Calculated properties

ferroelectric LiTaO3 (space group R3c) (+1.6% uniaxial strain along [0001], other dimensions held) was studied in HSE06@PBE, where its theoretical smallest direct gap equals 5.654 eV. In experiments on unstrained LiTaO3 (R3c), the smallest direct gap is 4.9 eV (298 K). Within HSE03, a sheet of SnSe (+2% biaxial strain in its plane) (remark: doubtful: the k-points may have missed a band edge, or a crossing of bands) is found to have a theoretical smallest direct gap of 1.256 eV. Al6As5Sb (space group P1) (on the lattice of Ga6As5Sb) was studied in WC, where its theoretical smallest direct gap equals 1.067 eV. 3C-SiC (space group F-43m) was studied in HSE06+D3(BJ), where its theoretical smallest direct gap equals 5.754 eV. Experimentally, it has a smallest direct gap of 6.0 eV (3C, 298 K).